Calculated properties

Calculations on orthorhombic Sn3Si2C3 (No. 42) with WC yield a DOS within ~0.2 eV of E_F of 0.554 states/eV per atom.